First-principles data

DFT-r2SCAN predicts that AlGaSmLaO6 (space group Pc) (remark: 4f levels left out) has a computed least direct gap of 5.16 eV.
DFT-HSE06 predicts that ZrHfO4 (space group P21/c) has a computed least direct gap of 5.39 eV.